Calculated properties

With r2SCAN, quasi-harmonic to first order, we obtain for tetragonal MgCdSi2As4 (space group No. 82) an axial thermal expansivity (1/c)(dc/dT) at 300 K from the r2SCAN meta-GGA of -1.1 ×10⁻⁶ K⁻¹.
Calculations on the hexagonal ScTi2B6 (10-13) surface (space group No. 191) with r2SCAN yield a workfunction of 4.14 eV.
With r2SCAN, we obtain for tetragonal TiSn2O6 (space group No. 136) an electronic part of the relative permittivity at the r²SCAN level of 4.89.
With r2SCAN, we obtain for 2H-silver nickelate (space group No. 194) a calculated density of 7.29 g cm⁻³, an energy relative to the most stable decomposition products of -44 meV per atom, a cohesive energy (E_coh) of 4.11 eV atom⁻¹ and a D(EF) of 0.38 per eV per atom.
With HSE06, we obtain for YSbCl6 (space group R-3) a computed band gap of 3.85 eV.
With r2SCAN, we obtain for the tetragonal TiTa5Re4 (110) surface (space group No. 123) a surface energy per unit area of 3.18 J/m2.
Calculations on AlBO3 (space group C2/c) with GW (G0W0@r2SCAN) yield a computed band gap of 8.58 eV.
Calculations on monoclinic MoGeAs (space group No. 8) with r2SCAN yield a volume of 16.9 A^3/atom.